Calculated properties

1. Σ3 (11 11 1̄)/(115)[11̄0] asymmetric tilt grain boundary in fcc Rh: RPBE (remark: not checked against measurements; the cut leaves faces that lie above the crystal's plain ones) work of separation 3.74 J/m²
2. the gas-phase ion-pair formation e⁻ + InMe(NH2) → InMe⁺ + NH2⁻ + e⁻: B2GP-PLYP-D3(BJ)//ωB97X-D3(BJ) (remark: not checked against measurements) thermochemical threshold energy at 0 K 8.26 eV
3. non-crystalline In–Ga–Zn oxide with [In]:[Ga]:[Zn] = 1:2:1, Ga atom (bonded to 5 O at 1.90 to 1.95 Å), quenched, defect-free, sample ID 3: LAK on r²SCAN geometries (remark: such values missed their lab check; a learned potential made the glass) quadrupole coupling C_Q of ⁷¹Ga 22.8 MHz
4. surface-bound SiN(C(CH₃)(NCH(CH₃)₂))(CH(CH₃)₂) on the Si-terminated (111) facet of CoSi₂: optB88-vdW//rev-vdW-DF2 (remark: the same calculation in rev-vdW-DF2 missed its lab check) formation energy (against CH4(g), NH3(g), SiH4(g) and H2(g)) 4.50 eV